Calculated properties

* diamond(111), with one H on each top C atom, ordered monolayer of the alkyne C12H5F17 (C-H* + R-C≡CH → C-CH=CHR*, R = 1H,1H,2H,2H-perfluorodecyl), 3.04 molecules per nm², 1 per cell: rev-vdW-DF2 (remark: this kind of calculation missed its lab check) monolayer thickness (from the uncoated surface's top atom to the molecules', not counting H) 13.2 Å